{"formula": "LaMoBO6", "sg": "P21/c", "xc": "r2SCAN", "electron effective mass m_e* along the b direction [m_e]": 2.5, "m_e* at 29° from the (100) plane normal [m_e]": 17}
{"formula": "epsilon-Mg₂(PO₄)(OH)", "xc": "r2SCAN", "effective mass of electrons along the crystallographic a axis [m_e]": 0.47, "electron effective mass m_e* along the b direction [m_e]": 0.49, "m_e*[001] [m_e]": 0.51}
{"formula": "Ca₂NpTcN₅", "sg": "Cmc2₁", "xc": "r2SCAN", "effective mass of electrons along the crystallographic a axis [m_e]": 1.2, "electron effective mass m_e* along the b direction [m_e]": 1.4, "m_e*[001] [m_e]": 30}
{"formula": "K₂CuSbCl₆", "sg": "P1", "xc": "r2SCAN+rVV10", "electron effective mass along a direction 10° from [101] [m_e]": 0.39, "effective mass of electrons (9° from the normal to the a–c plane) [m_e]": 1.8, "electron effective mass along a direction 19° from [10−1] [m_e]": 3.6}